atomic H adsorbed on α-cristobalite SiO2(101) with 4.9 Si-CH3 per nm² (coverage 0.61 per nm², reacted: CH4 (with CH3 from the surface, unbound)) was studied in HSE06-D3//r2SCAN+rVV10 (remark: not checked against measurements; other products may be lower), where its reactive adsorption energy from the gas (negative if exothermic) equals -0.58 eV.
Within RPBE-D3//r2SCAN+rVV10, XeF₂ at the mono-H-terminated Si(111) surface, one H per topmost Si (coverage 0.87 per nm², reacted: split into Xe (unbound), F (on Si) and HF (with H from the surface, unbound), 2 Xe-F bonds opened) (remark: not checked against measurements; other products may be lower) is found to have a reactive adsorption energy from the gas (negative if exothermic) of -5.28 eV.